Computed values

## Ti4AuSiN2 (P-6m2)
DFT (r2SCAN) results
ΔHf: -1.27 eV per atom

## Mn2Al9 intermetallic (#14)
DFT (r2SCAN) results
ΔHf: -0.07 eV per atom

## calcium cobalt nickel phosphide (CaCoNiP2) (#119)
DFT (r2SCAN) results
ΔHf: -0.89 eV per atom

## HfPdAuZn intermetallic (#216)
DFT (r2SCAN) results
ΔHf: -0.56 eV per atom

## Mg3Rh3Zn (Cmmm)
DFT (r2SCAN) results
ΔHf: -0.43 eV per atom

## Mg(HSO4)2·H2O (#14)
r2SCAN+rVV10 results
ΔHf: -1.59 eV per atom

## C15H9BF2O3 (#2)
r2SCAN+rVV10 results
ΔHf: -0.47 eV per atom

## yttrium magnesium silicide (YMgSi) (#189)
DFT (r2SCAN) results
ΔHf: -0.56 eV per atom